compound	space group	theory	average distance from the Co site to its 12 nearest neighbors [angstrom]
Al5Co	P2/m, No. 10	PBEsol	2.675